Calculated properties

polar orthorhombic ZrO2 (space group 29) with a cation-site Ce fraction of 6.25%, (111) film at 0% biaxial strain, one quasi-random Zr30Ce2O64 cell, single domain, axis 1 the long one and 3 along the polarization as counted from fluorite; DFT-LDA (remark: not checked against measurements); piezoelectric tensor component e33 -1.84 C/m²; piezoelectric tensor component e31 -1.11 C/m²; piezoelectric tensor component e32 -1.69 C/m²; piezoelectric tensor component e15 -0.12 C/m²; piezoelectric tensor component e24 0.79 C/m²
polar orthorhombic Hf0.5Zr0.5O2 (space group 29) with a cation-site Ce fraction of 6.25%, (001) film at +3% biaxial strain, one quasi-random Hf15Zr15Ce2O64 cell, single domain, axis 1 the long one and 3 along the polarization as counted from fluorite; GGA-PBEsol (remark: not checked against measurements); piezoelectric tensor component e33 -2.56 C/m²; piezoelectric tensor component e31 -3.95 C/m²; piezoelectric tensor component e32 -2.37 C/m²; piezoelectric tensor component e15 -0.75 C/m²; piezoelectric tensor component e24 0.35 C/m²
Zr-doped wurtzite Al0.75Sc0.25N with Zr on 6.25% of cation sites and charge-compensating vacancies on 2.08% of cation sites, (0001) film at -3% biaxial strain, one quasi-random Al32Sc12Zr3N48 cell, single domain; r2SCAN meta-GGA (remark: not checked against measurements); piezoelectric tensor component e33 1.75 C/m²; piezoelectric tensor component e31 -0.75 C/m²; piezoelectric tensor component e15 -0.44 C/m²; e31,eff of a substrate-clamped thin film -1.59 C/m²
polar orthorhombic (Pca21) ZrO2 with Ba on 6.25% of the cation sites and W on 6.25% of the cation sites, stress-free, one quasi-random Zr28Ba2W2O64 cell, single domain, axis 1 the long one and 3 along the polarization as counted from fluorite; HSE06 hybrid DFT (remark: not checked against measurements; the polar phase is strongly distorted; functionals disagree widely); piezoelectric tensor component e33 -3.21 C/m²
vacancy-compensated, anion-doped Pca2₁ HfO2 with N on 3.12% of anion sites and 1.56% of O sites empty, stress-free, Hf32O61N2 cell, single domain, axis 1 the long one and 3 along the polarization as counted from fluorite; HSE06 hybrid DFT (remark: not checked against measurements); piezoelectric tensor component e33 -0.99 C/m²; piezoelectric tensor component e31 -1.57 C/m²; piezoelectric tensor component e32 -1.23 C/m²; piezoelectric tensor component e15 -0.23 C/m²; piezoelectric tensor component e24 0.53 C/m²
polar Pca2₁ phase of Hf0.5Zr0.5O2 with 12.5 cat.% Sc and compensating vacancies on 3.12% of O sites, (001) film at +2% biaxial strain, one quasi-random Hf14Zr14Sc4O62 cell, single domain, axis 1 the long one and 3 along the polarization as counted from fluorite; DFT-LDA (remark: not checked against measurements); piezoelectric tensor component e33 -1.40 C/m²; piezoelectric tensor component e31 -0.51 C/m²; piezoelectric tensor component e32 -1.18 C/m²; piezoelectric tensor component e15 -0.10 C/m²; piezoelectric tensor component e24 0.66 C/m²
In-doped wurtzite GaN with In on 16.7% of cation sites, (0001) film at +2% biaxial strain, one quasi-random Ga40In8N48 cell, single domain; r2SCAN+rVV10 (remark: not checked against measurements); piezoelectric tensor component e33 1.15 C/m²; piezoelectric tensor component e31 -0.29 C/m²; piezoelectric tensor component e15 -0.23 C/m²; e31,eff of a substrate-clamped thin film -0.62 C/m²
polar Pca2₁ phase of ZrO2 with 3.12 cat.% Mg and compensating vacancies on 1.56% of O sites, (001) film at -1% biaxial strain, one quasi-random Zr31MgO63 cell, single domain, axis 1 the long one and 3 along the polarization as counted from fluorite; DFT-LDA (remark: not checked against measurements); piezoelectric tensor component e33 -1.30 C/m²; piezoelectric tensor component e31 -0.53 C/m²; piezoelectric tensor component e32 -1.70 C/m²; piezoelectric tensor component e15 -0.05 C/m²; piezoelectric tensor component e24 0.86 C/m²